Calculations on intermetallic VWMoRu in F-43m, No. 216 with r²SCAN yield a nearest neighbours (V–Mo) of 2.67 Å, a nearest neighbours (V–Ru) of 2.67 Å and a nearest neighbours (W–Mo) of 2.67 Å.